Computed values

We ran r²SCAN on SiSn (Cm) and found that its lattice constant a is 14.04 Å, its lattice constant b is 4.211 Å, its lattice constant c is 6.021 Å, its density is 4.533 g/cm³, its mean distance to the nearest neighbour is 2.493 Å and its β of the conventional cell is 115.0 °. When orthorhombic GaCuSTe (I2₁2₁2₁) is calculated with PET-OMAD-S (machine-learned potential), the bulk modulus is 65 GPa. We ran GGA-PBEsol on WC-type zirconium monosulfide and found that its lowest optical phonon at the zone centre (negative if imaginary) is 318.2 cm⁻¹. We ran r2SCAN+SOC on orthorhombic SnBa₃S₄ (Pmm2) (at 2 GPa) and found that its volume is 29.1 Å³ per atom.